Calculated properties

Within r2SCAN, LaReN3 (space group R-3c, no. 167) is found to have a rigidity modulus of 105 GPa and a Young's modulus E of 279 GPa. Within r2SCAN, NaAgBr2 (space group R-3m, no. 166) is found to have a rigidity modulus of 11 GPa and a Young's modulus E of 30 GPa. TaFeAs (space group Pnma) (no spin) was studied in r2SCAN, where its rigidity modulus equals 114 GPa and its Young's modulus E equals 295 GPa. Within r2SCAN, KCoNiAs2 (space group I-4m2, no. 119) is found to have a rigidity modulus of 28 GPa and a Young's modulus E of 68 GPa. ZrNbGe (space group I4/mmm, no. 139) was studied in r2SCAN, where its rigidity modulus equals 67 GPa and its Young's modulus E equals 175 GPa. HfIr3 (space group Pm-3m) was studied in r2SCAN, where its rigidity modulus equals 168 GPa and its Young's modulus E equals 425 GPa. Within r2SCAN, divanadium nitride (space group Pnma, no. 62) is found to have a rigidity modulus of 156 GPa and a Young's modulus E of 391 GPa. TmBi2O4I (space group P4/mmm, no. 123) was studied in PBE, where its rigidity modulus equals 37 GPa and its Young's modulus E equals 94 GPa.